Computed values

N vacancy near the interface of SiO2 on Si3N4 (model 2), 6.3 Å into the amorphous Si3N4 from interface 2, at a site bonded to 3 Si by HISS (remark: one site in one model; the glass itself may hold the carrier; the defect moves or rebonds away from this site; not converged with the cell's size; the same calculation in HSE06 missed its lab check) => E<sub>t</sub> − E<sub>v</sub> (-1/-3), a-Si<sub>3</sub>N<sub>4</sub> 4.69 eV
N vacancy in the vicinity of the a-Si<sub>3</sub>N<sub>4</sub>/a-Al<sub>2</sub>O<sub>3</sub> interface, 5.2 Å into the amorphous Si3N4 from interface 2, at a site bonded to 3 Si by TASK (remark: one site in one model; one charge is only metastable; the same calculation in HSE06 missed its lab check) => E<sub>t</sub> − E<sub>v</sub> (+2/+1), a-Si<sub>3</sub>N<sub>4</sub> -0.17 eV